{"formula": "orthorhombic intermetallic AlSnCu", "sg": "Ima2", "xc": "HSE06", "cell volume per atom [A^3/atom]": 17.6}